At the DFT (PBEsol) level, CoCu2Al2 (Imm2) shows an average volume per atom of 12.3 Å3/atom. At the DFT (PBEsol) level, In4GaAs5 (I-4) shows an average volume per atom of 27.0 Å3/atom.